Calculated properties

| Formula | Symmetry | Method | Tuned percentage of short-range HF exchange [%] | Mean-square spread of the Wannier orbital chosen for optimal tuning [Å²] |
|---|---|---|---|---|
| Y4N2S3 | C2/m, monoclinic | an optimally tuned hybrid (PBE-based) | 16.3 | 2.16 |
| beta-Ge3N4 | P63/m | an optimally tuned hybrid (PBE-based) | 21.6 | 1.30 |